Calculations on MgScAu4Zn2 (R-3m) (R-3m order with 50% unlike pairs) with MACE-MPA-0 (machine-learned potential) yield a Hill shear modulus of 21.35 GPa, a VRH Young's modulus of 59.50 GPa, an elastic tensor component C11 of 142.9 GPa, an elastic tensor component C12 of 88.52 GPa, an elastic tensor component C13 of 63.73 GPa and an elastic tensor component C33 of 126.2 GPa.

With GFN1-xTB (tight binding), we obtain for Cu8Ga (No. 139) a Hill shear modulus of 8.11 GPa, a VRH Young's modulus of 23.28 GPa, an elastic tensor component C11 of 66.50 GPa, an elastic tensor component C12 of 54.25 GPa, an elastic tensor component C13 of 59.31 GPa and an elastic tensor component C33 of 68.85 GPa.

Calculations on MgNb2S4 (Imm2) (at 4 GPa) with PET-MAD-S 1.6 (machine-learned potential) yield a Hill shear modulus of 23.68 GPa, a VRH Young's modulus of 65.94 GPa, a Poisson's ratio (Voigt–Reuss–Hill average) of 0.393, a longitudinal sound speed in the polycrystalline material of 5.453 km s⁻¹, a polycrystalline transverse sound velocity of 2.293 km s⁻¹ and a θD from elastic constants of 295.6 K.

With PET-MAD-S 1.6 (machine-learned potential), we obtain for CuGeSiP3 (No. 9) a Hill shear modulus of 45.10 GPa, a VRH Young's modulus of 114.4 GPa, a highest zone-center phonon frequency of the computed cell of 464.0 cm-1, a total energy with respect to the Cm configuration with 71% unlike-atom pairs of 1.445 meV atom⁻¹, a Poisson's ratio (Voigt–Reuss–Hill average) of 0.268 and a longitudinal sound speed in the polycrystalline material of 6.085 km s⁻¹.

With MACE-MPA-0 (machine-learned potential), we obtain for Sc3CoGa3Ge2 (P-62m) a Hill shear modulus of 53.32 GPa, a VRH Young's modulus of 135.7 GPa, an elastic tensor component C11 of 149.9 GPa, an elastic tensor component C12 of 68.35 GPa, an elastic tensor component C13 of 72.02 GPa and an elastic tensor component C33 of 169.8 GPa.

Calculations on Mg3LuTe4 (No. 65) with PET-OMat-S (machine-learned potential) yield a Hill shear modulus of 21.51 GPa, a VRH Young's modulus of 55.16 GPa, a Poisson's ratio (Voigt–Reuss–Hill average) of 0.282, a longitudinal sound speed in the polycrystalline material of 3.526 km s⁻¹, a polycrystalline transverse sound velocity of 1.943 km s⁻¹ and a θD from elastic constants of 213.3 K.

With PET-OMat-S (machine-learned potential), we obtain for AgCr4MnSe8 (No. 216) a Hill shear modulus of 22.34 GPa, a VRH Young's modulus of 60.38 GPa, an elastic tensor component C11 of 90.30 GPa, an elastic tensor component C12 of 56.45 GPa, an elastic tensor component C44 of 26.90 GPa and a Poisson's ratio (Voigt–Reuss–Hill average) of 0.351.

With MACE-MPA-0 (machine-learned potential), we obtain for Cu2CdSnSeTe3 (No. 40) a Hill shear modulus of 15.07 GPa, a VRH Young's modulus of 40.38 GPa, a highest zone-center phonon frequency of the computed cell of 184.1 cm-1, a ΔE relative to the Cm configuration of 6.005 meV atom⁻¹, a Poisson's ratio (Voigt–Reuss–Hill average) of 0.340 and a longitudinal sound speed in the polycrystalline material of 3.296 km s⁻¹.

Calculations on Na2TlFeO4 (No. 10) with MACE-MPA-0 (machine-learned potential) yield a Hill shear modulus of 45.77 GPa, a VRH Young's modulus of 117.5 GPa, a Poisson's ratio (Voigt–Reuss–Hill average) of 0.284, a longitudinal sound speed in the polycrystalline material of 4.992 km s⁻¹, a polycrystalline transverse sound velocity of 2.742 km s⁻¹ and a θD from elastic constants of 390.8 K.

Calculations on Ga3AlBAs5 (No. 160) (on the lattice of Ga3AlBP5) with r2SCAN yield a Hill shear modulus of 55.33 GPa, a VRH Young's modulus of 145.3 GPa, an elastic tensor component C11 of 205.0 GPa, an elastic tensor component C12 of 86.05 GPa and an elastic tensor component C13 of 84.23 GPa.

Calculations on InAl3N2P2 (No. 156) with PET-MAD-S 1.6 (machine-learned potential) yield a Hill shear modulus of 56.44 GPa, a VRH Young's modulus of 144.3 GPa, an elastic tensor component C11 of 174.5 GPa, an elastic tensor component C12 of 66.61 GPa, an elastic tensor component C13 of 67.49 GPa and an elastic tensor component C33 of 233.9 GPa.

With r2SCAN+rVV10, we obtain for Sc2SeTe2 (No. 166) a Hill shear modulus of 21.79 GPa, a VRH Young's modulus of 53.47 GPa, an elastic tensor component C11 of 88.34 GPa, an elastic tensor component C12 of 20.96 GPa and an elastic tensor component C13 of 12.38 GPa.

Calculations on Pt3Nb2S8 (P-3m1) with PET-MAD-S 1.6+D3(BJ) (machine-learned potential) yield a Hill shear modulus of 6.37 GPa, a VRH Young's modulus of 17.46 GPa, an elastic tensor component C11 of 39.92 GPa, an elastic tensor component C12 of 16.32 GPa, an elastic tensor component C13 of 14.76 GPa and an elastic tensor component C33 of 33.27 GPa.

Calculations on Cs2Cd2PBi (No. 99) with PET-OMAD-S (machine-learned potential) yield a Hill shear modulus of 12.44 GPa, a VRH Young's modulus of 30.50 GPa, an elastic tensor component C11 of 41.60 GPa, an elastic tensor component C12 of 7.11 GPa, an elastic tensor component C13 of 11.72 GPa and an elastic tensor component C33 of 25.12 GPa.

Calculations on CoRhAl (P3m1) with r2SCAN (remark: doubtful) yield a Hill shear modulus of 90.81 GPa, a VRH Young's modulus of 228.8 GPa, an elastic tensor component C11 of 285.6 GPa, an elastic tensor component C12 of 104.3 GPa, an elastic tensor component C13 of 79.77 GPa and an elastic tensor component C33 of 329.2 GPa.

Calculations on MnNiN2 (I-42d) with PET-OMat-S (machine-learned potential) yield a Hill shear modulus of 44.96 GPa, a VRH Young's modulus of 126.6 GPa, an elastic tensor component C11 of 277.3 GPa, an elastic tensor component C12 of 201.5 GPa, an elastic tensor component C13 of 205.1 GPa and an elastic tensor component C33 of 281.3 GPa.